DFT-r2SCAN predicts that an interstitial Ru atom (Ru_i) in Ta2C (space group P-3m1, no. 164) (remark: not checked against measurements) has a solution energy (against bulk Ru) of 6.02 eV.
DFT-HSE06 predicts that Be at the B position (BeB) in h-BN (at the measured lattice, charge 0, spin 1/2, about C2v symmetry, nucleus: B with 3 N at 1.41 to 1.47 Å, 3.95 Å from the atom with the most spin, mean of 2 alike) (remark: in a test radical the isotropic part was over 25% off the all-electron value) has a principal ¹¹B hyperfine value (smallest in size) of -2.98 MHz, a principal ¹¹B hyperfine value (middle in size) of -4.01 MHz, a principal ¹¹B hyperfine value (largest in size) of -5.87 MHz and a core-polarization part of the isotropic ¹¹B hyperfine coupling of 0.95 MHz.
rev-vdW-DF2 predicts that the band of the torsion of OH bonded to Hf (mixed with the Hf-O stretch of OH bonded to Hf; one mode per cell) at the reacting site before the step O-H* + AlEt3 → O-AlEt2* + C2H6 on hydroxylated monoclinic HfO2(-111), with 2.3 terminal OH and 2.3 bridging OH per nm² (1.3 nm² cell) (remark: such values missed their lab check in r2SCAN+rVV10) has a harmonic wavenumber of 511 cm-1.
DFT-HSE06 predicts that polar orthorhombic (Pca21) Hf0.75Zr0.25O2 with Ge on 3.12% of the cation sites (stress-free, one quasi-random Hf23Zr8GeO64 cell, single domain, axis 1 the long one and 3 along the polarization as counted from fluorite) (remark: not checked against measurements) has an elastic constant C44 of 91 GPa, an elastic constant C55 of 75 GPa and an elastic constant C66 of 120 GPa.
r2SCAN+rVV10//rev-vdW-DF2 gives the reaction MoOCl4* → MoOCl3* + Cl* on Mo(321) precovered with 7.2 Cl per nm² (1.11 nm² cell) (remark: the same calculation in rev-vdW-DF2 missed its lab check on clean surfaces' barriers; the saddle has no imaginary mode on a rigid slab; the layer rearranges into a higher form than its reference, and a lower one may exist) an energy of the transition state less that on the clean surface, both relative to the gas of 4.21 eV.
RPBE//rev-vdW-DF2 predicts that the reaction Ru(acac)2(CO)2* → Ru(acac)(CO)2* + acac* on Al-terminated RuAl(100) precovered with 1.9 acac per nm² (1.61 nm² cell, acac: acetylacetonate) (remark: the barrier may be far too high, as the path may not begin at the reactant's lowest pose; any barrier to entering the layer is left out) has an energy of the transition state relative to the gas-phase reactant of 0.85 eV.
LAK ΔSCF on r2SCAN geometries gives an In atom (with a share of the trapped electrons; neighbours O at 2.07, 2.09 and 2.20 Å; nearest metal In at 2.86 Å; 1.93 Å from the defect) at an O vacancy (charge 0; the missing O was bonded to 4 In; nearest metals In at 1.5 Å, In at 1.9 Å, In at 2.4 Å, In at 2.6 Å and In at 3.7 Å) in amorphous mixed oxide of indium, gallium and zinc in the atomic proportions 10:1:1 (remark: not checked against measurements; a learned potential made the glass; includes a lasting rearrangement of the glass) a core-level In 3d binding-energy shift (relative to its element's mean in the defect-free film) of -0.12 eV.
HSE06-D3(BJ)//r2SCAN+rVV10 predicts that the ligand transfer F* + AlCl(CH3)2 → Cl* + AlF(CH3)2, which hands Cl to a top Ga atom (originally bonded to 5 F; already with 2 Cl in place of as many F) on GaF3(01-12) at its fivefold site (2.01 nm² cell) (remark: not checked against measurements) has an adsorption energy before reaction (negative if bound) of -2.23 eV.
DFT-HSE06 predicts that the H–O complex (H_i–O_i) in cubic Y2O3 (charge 0, spin 1/2, about C1 symmetry, nucleus: Y with 7 O at 2.25 to 2.38 Å, 2.26 Å from the atom with the most spin) (remark: this charge is never the stable one; the isotropic part lacks core polarization) has a principal ⁸⁹Y hyperfine value (smallest in size) of 7.39 MHz, a principal ⁸⁹Y hyperfine value (middle in size) of 8.61 MHz and a principal ⁸⁹Y hyperfine value (largest in size) of 9.09 MHz.
DFT-r2SCAN predicts that Ag-for-Al substitution at the Σ5 (310)[001] symmetric tilt grain boundary in RhAl of CsCl type (area per solute atom of 0.84 nm²) (remark: not checked against measurements) has a segregation energy from a substitutional site in bulk RhAl (negative if bound) (most stable site) of -0.61 eV.
harmonic transition-state theory on rev-vdW-DF2 predicts that the reaction Ru(Me-amd)2(CO)2* → Ru(CH3NC(CH3)NCH2)(Me-amd)(CO)2* + H* on Ru(10-15) precovered with 10.6 B per nm² (1.69 nm² cell, Me-amd: N,N'-dimethylacetamidinate) (remark: this method missed its lab check on clean surfaces' barriers; the barrier may be far too high, as the path may not begin at the reactant's lowest pose; the surface itself rearranges; the search may have missed a lower arrangement of the layer; may be too fast, as any rise to the separated fragments isn't counted) has a log10 of the reaction probability per collision from the gas (300 °C) of 0.0.
r2SCAN+rVV10 on rescaled rev-vdW-DF2 geometries predicts that inward diffusive transport of nitrogen at the aluminum termination of θ-CuAl2(001) (9.6 N/nm² adlayer (7/cell), weakest-bound atom, subsurface ≤ 2.15 Å deep → 2.15–5 Å deep, most stable site of each range, rest on the surface) (remark: not checked against measurements; the layer reconstructs the surface, and other reconstructions may be lower; a whole plane shifted sideways, so it may depend on the slab's size; metastable, as a structure with another adatom moved lies lower; the saddle leads to a state with another adatom moved; not the effective barrier, as the route passes a lower minimum that would trap the atom) has an energy of the saddle point relative to the starting site (without zero-point energy) of 1.60 eV.
DFT-r2SCAN predicts that an O atom (bonded to 2 In and 2 Ga at 1.83 to 2.33 Å) in a-In-Ga-O (cation ratio In:Ga = 1:2) (no defects, quench #3) (remark: such values missed their lab check; a learned potential made the glass) has a quadrupole coupling C_Q of ¹⁷O of -2.30 MHz and a field-gradient asymmetry η of 0.88.
r2SCAN+rVV10 with PBEsol's Born charges and ε∞ gives perovskite-phase SrZrO3 with Mg occupying 1 of the Sr sites in 8 formula units (σ = 0, SG Pm, apc ≤ bpc ≤ cpc, single-domain, T = 0 K, constant strain) (remark: not checked against measurements; the cell is polar, so this may be a frozen ferroelectric's response) a permittivity between fields of ±1 MV/cm (along b) of 31.0, a polarization induced by 1 MV/cm (along b) of 2.65 μC/cm² and an energy density stored at 1 MV/cm (along b) of 1.30 J/cm³.
DFT-r2SCAN gives diffusion of the pair of substitutional Al and a vacancy on Ti sites along the (011) twin boundary in C54 TiSi2 (conventional cell with a the shortest and c the longest edge) (remark: not checked against measurements) a migration barrier (along [01-1]) of 2.96 eV.
optB86b-vdW on r2SCAN geometries predicts that Zn at the Pd position (ZnPd) in Pd2Si (space group P-62m, no. 189) (most favorable crystallographically distinct site, rich conditions limited only by the pure elements or spontaneous vacancies, no other intermetallics or compounds included) (remark: not checked against measurements) has a solution energy (Pd-rich, Zn from bulk Zn) of 0.77 eV and a solution energy (Si-rich, Zn from bulk Zn) of -0.24 eV.
r2SCAN+rVV10 gives the band of the antisymmetric C-H stretch of CH3 bonded to Al (6 modes per cell) at the reacting site after the step O-SiMe3* + [AlMe2(OiPr)]2 → O-Al2Me3(OiPr)2* + SiMe4 (earlier: SiMe3(NMe2) binds at O-H and loses NMe2 as HNMe2) on α-cristobalite SiO2(101) surface with 4.9 single silanol groups per nm² (cell area 1.6 nm²) (remark: not checked against measurements; the product may have lower forms) an infrared intensity (per cell, field normal to the surface) of 16 km/mol.
r2SCAN molecular dynamics predicts that the recoil ejection of SiF3 from the surface of hydrogen-terminated Si0.5Ge0.5 (100)-(2×1) with singly capped dimer atoms, modified by adding 4.9 × 10¹⁴ cm⁻² of HF (4.797 eV of recoil energy imparted along the outward normal to the entire SiF3 moiety, attached via 1 Si–Ge bond with its Si lying 1.44 Å beneath the topmost atom, 1.22 nm² simulation cell, 0 K, single run) (remark: may be off, as the trajectory didn't conserve energy well) has an angle of its flight from the normal (as the SiF3(GeH2) comes clear) of 64 degrees, a kinetic energy of its lateral motion (as the SiF3(GeH2) comes clear) of 0.57 eV, a kinetic energy of its rotation and vibration (as the SiF3(GeH2) comes clear) of 0.40 eV, a kinetic energy of the slab (as the SiF3(GeH2) comes clear) of 0.68 eV and a largest displacement in the slab (as the SiF3(GeH2) comes clear) of 1.08 Å.
rev-vdW-DF2 predicts that the reaction CH2C(O)CHC(O)O* + O* → CHC(O)CHC(O)O* + OH* on the Pt(111) surface (remark: not checked against measurements) has a reaction energy (each species adsorbed separately) of 0.34 eV.
r2SCAN on HSE06 geometries gives Au at the Al position (AuAl) in AlN (charge +1, spin 3/2, about C3v symmetry, nucleus: N with 3 Al at 1.89 to 1.91 Å and 1 Au at 2.11 Å, 2.11 Å from the atom with the most spin, mean of 3 alike) (remark: in a test radical the isotropic part was over 25% off the all-electron value) an isotropic ¹⁴N hyperfine coupling a of 10.0 MHz and an axial ¹⁴N hyperfine coupling b (A∥ = a + 2b) of 5.76 MHz.
RPBE//rev-vdW-DF2 gives SiH2I2* dissociation to SiH2I* and I* on the Co/Si-terminated CoSi(100) surface with 13.7 preadsorbed Si atoms per nm² (surface cell area 1.17 nm²) (remark: it binds differently on the clean surface) an energy of the transition state less that on the clean surface, both relative to the gas of 1.90 eV.
DFT-PBEsol gives In/Au(100), single adatom at a close-packed step (remark: the same calculation in r2SCAN+rVV10 missed its lab check on metal adatoms) an adsorption energy at the step's foot, from the free atom (negative if bound) of -3.648 eV.
harmonic transition-state theory on r2SCAN+rVV10//rev-vdW-DF2 gives H2(ads) → 2 H(ads) on Si-terminated NiSi2(111), Cl precoverage 9.5 nm⁻² (surface cell area 1.15 nm²) (remark: the same calculation in rev-vdW-DF2 missed its lab check on clean surfaces' barriers; the surface itself rearranges; DFT didn't follow the whole path) a log10 of the forward rate constant in s⁻¹ (200 °C) of 0.4, a log10 of the forward rate constant in s⁻¹ (300 °C) of 2.0, a log10 of the forward rate constant in s⁻¹ (400 °C) of 3.2, a log10 of the backward rate constant in s⁻¹ (300 °C, per site at unit coverages) of 2.9 and a log10 of the reaction probability per collision from the gas (300 °C, if the layer doesn't block it) of -9.8.
optB88-vdW//rev-vdW-DF2 predicts that the surface reaction SiH2N(C(CH3)(NCH3))(CH3)(ads) → Me-amd(ads) + SiH2(ads) on CoSi2(110) (Co/Si termination) (Me-amd: N,N'-dimethylacetamidinate) (remark: the same calculation in rev-vdW-DF2 missed its lab check) has an activation barrier from the adsorbed reactant of 0.44 eV.